Simulation summary

Crystal; Symmetry; Case; Method; Result
TlCdBr3; Pnma; -; HISS; calculated smallest direct gap 4.242 eV
CsNa2TaSeS3; Cm; -; PBEsol; bulk modulus 19 GPa
CaRuBN; P4/nmm; Ir at the Ru position (Ir(Ru)), with 25% iridium; vdW-DF3-opt1; density of states within about 0.4 eV of the Fermi level 0.465 states/eV per atom
Mg2HfSnO6; R3; Lu at the Hf position (Lu(Hf)), 1/4 substitution; r2SCAN; "lattice constant a 5.263 Å; lattice constant c 14.19 Å; change in volume per atom 0.875 %"
D022 tantalum trialuminide; I4/mmm; Pb at the Ta position (Pb(Ta)), 1/9 substitution; LDA; density of states within about 0.4 eV of the Fermi level 0.306 states/eV per atom
ZrPdAg; P4/nmm; Nb at the Zr position (Nb(Zr)), 1/8 substitution; PBEsol; density of states within about 0.4 eV of the Fermi level 0.557 states/eV per atom
Mg2YAu2(100) surface; I4/mmm; 6.1 Å thick film; r2SCAN; surface energy 1.03 J/m²
BaSrTiRuO6; F-43m; -; r2SCAN+D3(BJ)-ATM; "density of states within about 0.4 eV of the Fermi level 0.212 states/eV per atom; spin polarisation near the Fermi level -97.36 %; largest spin moment on one atom 1.246 μB"
Mg3La4; Cmmm; -; optB88-vdW; density of states within about 0.4 eV of the Fermi level 1.493 states/eV per atom
ordered Mg0.4Cd0.6S0.2Te0.8(11-20) surface; R3m; 8.9 Å thick film; r2SCAN; ionization energy 5.75 eV
Ca3MgSO3; Amm2; -; r2SCAN; hole mass (harmonic mean over directions) 0.754 m_e
Ag3MnF7; Cm; (010) surface, 10.6 Å film; PET-OMat-S (machine-learned potential); surface energy 0.29 J/m²
Ba2Sr3In5Sn; P-6m2; neutral In antisite on the Sr site (In(Sr)) (5-fold site), calculated in a cell of 33 atoms; r2SCAN; density of states within about 0.4 eV of the Fermi level 0.432 states/eV per atom
ordered Rb0.5Na2.5As; P3m1; -; AM05; volume 28.9 Å³ per atom
LiLaAu2Zn2; C2/m; -; r2SCAN; volume 19.8 Å³ per atom
PdNiAuIn2; P3m1; -; PBEsol; "density of states within about 0.2 eV of the Fermi level 0.446 states/eV per atom; shear modulus (Hill average) 33.64 GPa; Young's modulus (Hill average) 92.50 GPa; elastic constant C11 165.1 GPa; elastic constant C12 108.8 GPa; elastic constant C13 83.41 GPa"